Simulation summary

According to PW6B95-D3(BJ)//ωB97X-D3(BJ), an oxidative-addition intermediate for CuI(g) + CH$_{4}$(g) → CuH(CH$_{3}$)I(g) (total spin 0, having both the existing and the new bonds) (remark: not checked against measurements) has an enthalpy at 298 K relative to the separated reactants of -51.0 kJ/mol.
According to HISS, a Ga vacancy near the interface of pseudomorphic Al0.5Ga0.5N on GaN(0001) (4.1 Å into the Al0.5Ga0.5N from interface 1, the Ga face, (0001), of GaN against Al0.5Ga0.5N, at a site bonded to 4 N, Fermi level at the VBM of GaN, against α-Ga) (remark: one site in one model; a broken-symmetry spin state; a hybrid's energy for a metal is a doubtful reference; not checked against measurements) has a formation energy (charge +1) of 6.68 eV.
According to r2SCAN meta-GGA, the H interstitial (H$_\text{i}$) in CoSi in P2$_{1}$3 (H absorbed from H$_{2}$ gas into its preferred site, coordinated to 3 Co and 3 Si) (remark: not checked against measurements) has a solution energy (without zero-point energy) of 0.88 eV and a solution energy (with zero-point energy) of 0.96 eV.
At the rev-vdW-DF2 level, an ordered monolayer of the carboxylic acid C13H26O2 (R-COOH → RCOO* + H*, R = dodecyl, H* on a surface anion) on bare MgO(100) surface (surface density 4.55 molecules per nm², 2 in each cell) (remark: this kind of calculation missed its lab check; such tilts were far too large) shows a mean tilt of the tails from the surface normal of 36.5 degrees.